Simulation summary

orthorhombic sulfur (Pmma) / DFT-PBEsol / incompressibility 33 GPa [measured: S (orthorhombic, Fddd): bulk modulus 7.61 GPa]
CdCoO2 (Pmmm) / DFT-PBE / maximum site-projected spin moment 2.503 μ_B
tetragonal nickel gallate (I4/mmm) / DFT-r2SCAN / magnetic moment per atom 0.24 μB/atom
Sr2MgWO6 (I4/m), at 10 GPa / DFT-PBE / mean atomic volume 11.9 A^3/atom